4H-silicon carbide, substitutional Pd impurity at the Si site, lowest-energy configuration for each charge state by DD-r²SCAN (remark: not checked against measurements) -> acceptor ionization energy (-/0) 1.68 eV, pressure coefficient of ε(0/-1) − E_V 7 meV/GPa, d(E_C − E_T)/dp, 0/-1 level -4 meV/GPa
zinc-blende InP (F-43m), Co on In's site by r²SCAN+rVV10 with HSE06 band edges (remark: less sure for a partly filled d or f shell; this method missed its lab check) -> acceptor ionization energy (-/0) 0.19 eV, (-/0) charge transition level below the CBM 1.22 eV; vs measured: InP (F-43m): defect level above the valence band 0.32 eV (for Co, deep acceptor), defect level above the valence band 0.3 eV (for Co, deep acceptor, approximate)
zinc-blende cadmium sulphide, Cl in an interstitial position by DD-RSH-CAM (remark: a lower state may be missing; this method missed its lab check) -> (-/+) charge transition level above the VBM 1.67 eV, (-/+) charge transition level below the CBM 1.01 eV
monoclinic arsenic selenide, substitutional In impurity at the As site, Wyckoff position 4e, coordinated by 3 Se at 2.42 Å on average by DD-RSH-CAM (remark: a charge may not be stable; a lower state may be missing) -> (2-/-) charge transition level above the VBM 1.99 eV, (2-/-) charge transition level below the CBM 0.19 eV
sapphire (aluminum oxide), complex formed by a substitutional Mg impurity at the Al site and a substitutional F impurity at the O site, lowest-energy configuration for each charge state by HSEsol (remark: not checked against measurements) -> (0/+) charge transition level above the VBM 0.26 eV, pressure coefficient of ε(+1/0) − E_V -7 meV/GPa, d(E_C − E_T)/dp, +1/0 level 56 meV/GPa
O interstitial in amorphous InGaZnO4, at a site where it rests at charge 0 as a peroxide ion, with O bonded to Ga at 2.00 Å, Zn at 2.28 Å, and O bonded to Ga at 1.93 Å, Zn at 2.14 Å, In at 2.43 Å by r2SCAN (remark: a learned potential made the glass; not checked against measurements, and a related check on crystals missed; one site in one model; includes a lasting rearrangement of the glass) -> (2-/0) charge transition level above the VBM 0.51 eV
HZO (HfZrO4) (Pc, monoclinic), substitutional Co impurity at the Hf site, atomically ordered alloy, global-minimum geometry for each charge state q by HSE06 (remark: not checked against measurements) -> (3-/2-) charge transition level above the VBM 5.49 eV, pressure coefficient of ε(-2/-3) − E_V 23 meV/GPa, d(E_C − E_T)/dp, -2/-3 level -12 meV/GPa
tetragonal rutile stannic oxide, substitutional La impurity at the Sn site by DD-RSH-CAM (remark: less sure for a partly filled d or f shell; a lower state may be missing; the host's gap may be too wide; this method missed its lab check) -> acceptor ionization energy (-/0) 1.81 eV, (-/0) charge transition level below the CBM 2.34 eV
Al7ScN8 (Cm, monoclinic), substitutional Ru impurity at the Al site, ordered alloy, Wyckoff position 2a, coordinated by 4 N at an average distance of 1.91 Å by HSE06 (remark: less sure for a partly filled d or f shell; the host's gap may be too narrow) -> (2-/-) charge transition level above the VBM 3.93 eV, (2-/-) charge transition level below the CBM 1.45 eV
Pt_N in free-standing monolayer h-BN by HSE06 (remark: such values missed their lab check) -> (0/+) charge transition level above the VBM 2.07 eV, absolute (+1/0) transition level (vacuum level = 0) -4.50 eV, acceptor ionization energy (-/0) 5.03 eV, absolute (0/-1) transition level (vacuum level = 0) -1.54 eV
β-silicon nitride, substitutional Pd impurity at the Si site, net spin moment: 1 μB for charge -3, 0 μB for charge -4 by HSE06 (remark: an unsure charge correction) -> (4-/3-) charge transition level above the VBM 4.55 eV, (4-/3-) charge transition level below the CBM 1.22 eV
beta-gallium(III) oxide, substitutional Mn impurity at the Ga site, Ga site surrounded by 6 O atoms averaging 2.00 Å away, m_tot(q = 0) = 4 μB, m_tot(q = -1) = 5 μB by HSE06 -> acceptor ionization energy (-/0) 3.39 eV, (-/0) charge transition level below the CBM 0.82 eV
ferroelectric LiTaO3 (R3c), interstitial P by r²SCAN with HSE06 band edges (remark: a lower state may be missing; an unsure finite-size correction; the host's gap is unsure) -> (3+/5+) charge transition level above the VBM 3.50 eV, (3+/5+) charge transition level below the CBM 1.94 eV
Ti on W's site beside a vacancy of Se in free-standing monolayer 2H-WSe2 by HSE06 (remark: such values missed their lab check) -> (2-/-) charge transition level above the VBM 1.60 eV, (2-/-) charge transition level below the CBM 0.48 eV, absolute (-1/-2) transition level (vacuum level = 0) -3.88 eV
w-aluminum nitride, complex formed by H in an interstitial position and a substitutional Zr impurity at the Al site, lowest-energy configuration for each charge state by r2SCAN (remark: the pair may not be bound; not checked against measurements) -> (0/2+) charge transition level above the VBM 1.81 eV, pressure coefficient of ε(+2/0) − E_V 1 meV/GPa, d(E_C − E_T)/dp, +2/0 level 41 meV/GPa
cubic indium(III) oxide, Na in an interstitial position by HSE06 + a hydrogenic model with r²SCAN's band mass (remark: a lower state may be missing; the host's gap may be too narrow; this method missed its lab check) -> (0/+) charge transition level above the VBM 2.58 eV, donor ionization energy (0/+) 0.03 eV